Computed values

According to DFT (PBEsol), Co4Al3Ga5 in P-43m has an average DOS within approximately ±0.4 eV of the Fermi level of 0.609 states/eV per atom and an enthalpy of mixing ΔH_mix from the Fm-3m end members CoAl2 and CoGa2 of -10.13 meV per atom. At the DFT (r2SCAN) level, LaCuO3 in R-3c shows an average DOS within approximately ±0.4 eV of the Fermi level of 0.244 states/eV per atom. At the DFT (PBEsol) level, La substituting for Nb in beta-Nb2C in P-31m (1 in 18) shows an average DOS within approximately ±0.4 eV of the Fermi level of 0.574 states/eV per atom. At the rev-vdW-DF2 level, an indium substitutional on tin in HfSnTe4 in P3m1 (1/4 substitution) shows an average DOS within approximately ±0.4 eV of the Fermi level of 0.429 states/eV per atom. According to TASK, a neutral native bismuth interstitial in Zr8Bi in I4/mmm (27 atoms per supercell) has an average DOS within approximately ±0.4 eV of the Fermi level of 0.905 states/eV per atom. According to hybrid DFT (HSE06), a silicon substitutional on germanium in SrMg6Ge2 in P4/mmm (1/8 substitution) has an average DOS within approximately ±0.4 eV of the Fermi level of 0.282 states/eV per atom. At the r²SCAN+SOC level, a bismuth substitutional on germanium in GeSi6C in Amm2 (1/4 substitution) shows an average DOS within approximately ±0.4 eV of the Fermi level of 0.117 states/eV per atom. According to DFT (r2SCAN), a neutral Ti vacancy in Sc3TiN4 in Cmmm (32-atom cell) has an average DOS within approximately ±0.4 eV of the Fermi level of 0.018 states/eV per atom. At the hybrid DFT (HSE06) level, GeSi8C3 in Pmm2 shows an average DOS within approximately ±0.4 eV of the Fermi level of 0.050 states/eV per atom. At the r²SCAN+rVV10 level, Fe substituting for Co in Zr2Co6B in Fm-3m (1 in 24) shows an average DOS within approximately ±0.4 eV of the Fermi level of 0.417 states/eV per atom, a DOS spin polarization near EF of -61.73 %, a total spin moment ms of the cell of 12.3 Bohr magnetons and a max. atomic spin moment ms of 1.454 Bohr magnetons. At the DFT (PBEsol) level, V4CrRh in P2/m shows an average DOS within approximately ±0.4 eV of the Fermi level of 0.749 states/eV per atom. At the HISS level, a neutral silver-on-indium antisite defect in CaAuAgIn in F-43m (32 atoms per supercell) shows an average DOS within approximately ±0.4 eV of the Fermi level of 0.294 states/eV per atom. At the DFT (r2SCAN) level, a boron substitutional on nitrogen in TaMoN in P4/nmm (1/8 substitution) shows an average DOS within approximately ±0.4 eV of the Fermi level of 0.270 states/eV per atom. According to BEEF-vdW, a silicon substitutional on arsenic in ScAsTe in P4/nmm (1/8 substitution) has an average DOS within approximately ±0.4 eV of the Fermi level of 0.331 states/eV per atom. According to DFT (r2SCAN), a neutral carbon vacancy (site 2 of 2) in V5Al2C3 in R-3m (40 atoms per supercell) has an average DOS within approximately ±0.4 eV of the Fermi level of 0.516 states/eV per atom. According to rVV10, a bismuth substitutional on tungsten (next to 6 Se) in TaWSSe3 in P3m1 (1/6 substitution) has an average DOS within approximately ±0.4 eV of the Fermi level of 0.467 states/eV per atom.